DFT results

CaIr4As12 in Im-3 by DFT-r2SCAN -> CIE 1976 lightness 74, a* (CIELAB colour) -3, colour coordinate b* 0.00, chroma C* 3
ordered Hf0.5Zr0.5B2 in P6/mmm by DFT-r2SCAN -> CIE 1976 lightness 77, a* (CIELAB colour) 0.00, colour coordinate b* 1, chroma C* 1
Ni2PtCu2Zn2 in C2/m by DFT-r2SCAN -> CIE 1976 lightness 83, a* (CIELAB colour) 0.00, colour coordinate b* 3, chroma C* 3
Hf6O in R-3 by DFT-r2SCAN -> CIE 1976 lightness 77, a* (CIELAB colour) 2, colour coordinate b* 1, chroma C* 2
HfGaAl in Cmmm by DFT-r2SCAN -> CIE 1976 lightness 78, a* (CIELAB colour) -1, colour coordinate b* 0.00, chroma C* 1
CaAcRhZn in Amm2 by DFT-r2SCAN -> CIE 1976 lightness 78, a* (CIELAB colour) 1, colour coordinate b* 0.00, chroma C* 1
ZrRh6Si4 in P-6m2 by DFT-r2SCAN -> CIE 1976 lightness 76, a* (CIELAB colour) 1, colour coordinate b* 1, chroma C* 1
BaPd6In12 in R-3m by DFT-r2SCAN -> CIE 1976 lightness 87, a* (CIELAB colour) -2, colour coordinate b* 3, chroma C* 3
ScZr4As5 in Immm by DFT-r2SCAN -> CIE 1976 lightness 67, a* (CIELAB colour) -1, colour coordinate b* -2, chroma C* 2
LaNi4Ga6 in P-6m2 by DFT-r2SCAN -> CIE 1976 lightness 79, a* (CIELAB colour) 3, colour coordinate b* 8, chroma C* 9
B20 NiSi by DFT-r2SCAN -> CIE 1976 lightness 79, a* (CIELAB colour) 1, colour coordinate b* 3, chroma C* 3
Mn3Ni2 in P4/mmm by DFT-r2SCAN -> CIE 1976 lightness 74, a* (CIELAB colour) 2, colour coordinate b* 8, chroma C* 8
InSnSb2 in R-3m by r2SCAN+rVV10 -> CIE 1976 lightness 91, a* (CIELAB colour) -1, colour coordinate b* -1, chroma C* 1
Sc2Ir5InSi2 in P4/mbm by DFT-r2SCAN -> CIE 1976 lightness 77, a* (CIELAB colour) 1, colour coordinate b* 7, chroma C* 7
ZrTaNb3 in Cmcm by DFT-r2SCAN -> CIE 1976 lightness 75, a* (CIELAB colour) 6, colour coordinate b* -2, chroma C* 7
La3Al2Sn4 in C2/m by DFT-r2SCAN -> CIE 1976 lightness 73, a* (CIELAB colour) 2, colour coordinate b* -2, chroma C* 2
Ta4NbSn2 in R-3m by DFT-r2SCAN -> CIE 1976 lightness 76, a* (CIELAB colour) 2, colour coordinate b* 0.00, chroma C* 2
Y3NiAl5 in P-62m by DFT-r2SCAN -> CIE 1976 lightness 78, a* (CIELAB colour) 0.00, colour coordinate b* 4, chroma C* 4
Ti4C2BiSb in P-6m2 by DFT-r2SCAN -> CIE 1976 lightness 76, a* (CIELAB colour) 4, colour coordinate b* 10, chroma C* 11
Sr2NiGe in R3m by r2SCAN+rVV10 -> CIE 1976 lightness 71, a* (CIELAB colour) 10, colour coordinate b* -2, chroma C* 10
Sr2PdSn6 in Amm2 by DFT-r2SCAN -> CIE 1976 lightness 80, a* (CIELAB colour) 0.00, colour coordinate b* 5, chroma C* 5
YMg3Zn8 in R3m by DFT-r2SCAN -> CIE 1976 lightness 88, a* (CIELAB colour) -1, colour coordinate b* -2, chroma C* 2
BaAu8Zn4 in I4/mmm by DFT-r2SCAN -> CIE 1976 lightness 90, a* (CIELAB colour) -2, colour coordinate b* 6, chroma C* 6
CaLaPtCu in Amm2 by DFT-r2SCAN -> CIE 1976 lightness 73, a* (CIELAB colour) 4, colour coordinate b* 2, chroma C* 4